{"formula": "BiNbReO6", "sg": "P21/c", "xc": "HSE06", "volume per atom [Å³/atom]": 12.5}
{"formula": "Co2CuGe3", "sg": "C2/m", "xc": "r2SCAN", "volume per atom [Å³/atom]": 13.5}